Calculated properties

According to HISS + transition-state theory with r2SCAN prefactors, H_i in a-Ga-Zn-O (Ga:Zn = 1:1) (162-atom sample no. 1) (remark: a learned potential made the glass; the activation energy is too high, to judge by measurements) has a log10 of the diffusion pre-exponential factor D_0 in cm²/s, charge state +1, 100 to 400 °C of -0.1.
According to HSE06, a complex of cadmium incorporated on the indium sublattice and carbon incorporated on the phosphorus sublattice (Cd_In–C_P) in ZB InP (charge -1, spin 1/2, about C3v symmetry, nucleus: P with 4 In at 2.55 to 2.61 Å, 3.93 Å from the atom with the most spin, mean of 3 alike) has a Voronoi spin population of the atom of 0.039 electrons, a site-projected net spin of s character (PAW sphere) of 0.002 electrons and an integrated p spin density inside the atomic PAW sphere of 0.023 electrons.